HSE run on AuCu₄Mg₄ (space group I4/mmm, #139) finished: enthalpy of formation = -0.14 eV/atom
optB88-vdW run on NbNi(110) (space group P4/mmm, #123), 7.6 Å slab finished: electron work function = 4.45 eV
r²SCAN run on Y₄GaAsS₂ (space group P2/m, #10), O_S (site 2 of 2), 1-in-8 replacement finished: substitution energy = -0.11 eV
SevenNet-0 (machine-learned potential) run on RuZnO4 (space group P2/c) (remark: without LO-TO splitting) finished: highest-frequency Γ mode without LO–TO splitting = 672 1/cm
HSEsol run on Ni₄Cu₃Al (space group Pmm2, #25), Ni_Cu× (site 2 of 3), 32-atom host supercell finished: electronic density of states near the Fermi level (within about 0.4 eV) = 0.484 states/eV per atom
GGA-PBEsol run on ordered Ba₀.₅Sr₀.₅PdP (space group P-3m1, #164), As_P, 1-in-8 replacement finished: electronic density of states near the Fermi level (within about 0.4 eV) = 0.572 states/eV per atom
HSE run on Y₃Se₂(10-10) (space group R-3c, #167), 7.9 Å slab (remark: doubtful: it includes the strain energy of another functional's geometry) finished: E_surf = 0.89 J/m2
r²SCAN run on TaMoN (space group P4/nmm, #129) finished: electronic density of states near the Fermi level (within about 0.4 eV) = 0.266 states/eV per atom
GGA-PBEsol run on Y₂Ni₂Se (space group R-3m, #166) finished: speed of sound (shear waves, polycrystal) = 2.403 km/s, Debye temperature from elastic constants = 297.3 K
r²SCAN run on Ca₂Zn₃ (space group P4/mbm, #127) finished: V/N = 23.2 A^3/atom
EAM (force field) run on Ti₄TaFe₅(110) (space group P4/mmm, #123), 6.2 Å slab finished: E_surf = 1.90 J/m2
r²SCAN run on Ga₄N₃As(010) (space group Cm, #8), 8.4 Å slab finished: electron affinity χ = 4.24 eV
MACE-MPA-0+D3(BJ) (machine-learned potential) run on Cu₂ZrS₃ (space group P2₁/m, #11) (remark: without LO-TO splitting) finished: highest-frequency Γ mode without LO–TO splitting = 349 1/cm
HSE run on ordered Y₃Sc₀.₅In₀.₅N₄ (space group P2/m, #10), Scᵢ×, 32-atom host supercell finished: computed maximum gap around the Fermi energy = 1.518 eV, computed HOMO-LUMO gap = 0.000 eV
OFR2 run on Nb₃W (space group R-3m, #166), V_Nb×, 32-atom host supercell finished: electronic density of states near the Fermi level (within about 0.4 eV) = 1.078 states/eV per atom
DD-r²SCANH run on NaMgLaTeO₆ (space group P2₁/m, #11), Cs_Na, 1-in-4 replacement finished: computed maximum gap around the Fermi energy = 5.498 eV, computed HOMO-LUMO gap = 5.498 eV
PET-OMat-S (machine-learned potential) run on Ti₈Ta (space group I4/mmm, #139) finished: V/N = 17.4 A^3/atom
HSE run on CaNi₂O₅(100) (space group Pmmn, #59), 7.2 Å slab finished: net magnetic moment μ = 0.25 μB per atom
GGA-PBEsol run on ZrCu4Al8 (space group Immm), neutral Cu vacancy, 26-atom cell finished: electronic density of states near the Fermi level (within about 0.4 eV) = 0.343 states/eV per atom
GGA-PBEsol run on AuCuF6 (space group P21/c), (010) surface, 8.3 Å film finished: electron work function = 8.48 eV
HISS+SOC run on Ga₃PAs₂(110) (space group C222₁, #20), 15.9 Å slab finished: electron affinity χ = 3.73 eV
optB86b-vdW run on YbMgSn (space group P31m), In substituting for Sn (next to 3 Mg and 6 Yb), 1 in 9 (remark: doubtful: it includes the strain energy of another functional's geometry) finished: substitution energy = 0.98 eV
LDA run on Nb₂SnTe₆ (space group C2/m, #12) finished: enthalpy of formation = -0.34 eV/atom
GGA-PBEsol run on ordered YSc₃Sb₀.₅As₃.₅ (space group Imm2, #44) finished: enthalpy of formation = -1.36 eV/atom